Simulation summary

Calculations on YLuAl₂O₆ (yttrium lutetium aluminum oxide) (P-3m1) ((10-10) biaxial strain, ε = +2%) with PBEsol yield an electron effective mass m* of 0.37 m_0.
Calculations on γ-P3N5 (Imm2) with PBEsol+D3(BJ) yield an electron effective mass m* of 0.86 m_0.
With AM05, we obtain for α-Bi2O3 (P21/c) (-1.5% biaxial strain in the (010) plane) an electron effective mass m* of 0.53 m_0.
With r2SCAN+D3(BJ)-ATM, we obtain for HfZr<sub>4</sub>O<sub>10</sub> (R-3m, #166) (external pressure of 20 GPa) an electron effective mass m* of 0.83 m_0.
Calculations on LiTaO3 (P4/mbm) with PBE yield an electron effective mass m* of 0.46 m_0.
Calculations on Cd<sub>2</sub>SnMgS<sub>4</sub> (Pmm2, #25) with PBE yield an electron effective mass m* of 0.39 m_0.
Calculations on Sr<sub>2</sub>PbTiO<sub>6</sub> (P4mm, #99) (strained +4.5% in shear between [110] and [001]) with PBE yield an electron effective mass m* of 0.34 m_0.
With PBEsol, we obtain for Sc2In2AlN5 (C2/m) (-0.75% uniaxial strain along [010]) an electron effective mass m* of 0.50 m_0.
Calculations on NaLiNb2O6 (R3) with mBJ (remark: doubtful: the k-points may have missed a band edge, or a crossing of bands) yield an electron effective mass m* of 1.54 m_0.
With WC, we obtain for In<sub>3</sub>AlP<sub>4</sub> (P-43m, #215) (+2.4% biaxial strain parallel to (001), zero out-of-plane strain) an electron effective mass m* of 0.08 m_0.
With LDA, we obtain for Ge2SiN4 (I-42d) an electron effective mass m* of 0.33 m_0.
With PBEsol, we obtain for InScN<sub>2</sub> (Cm, #8) an electron effective mass m* of 0.26 m_0.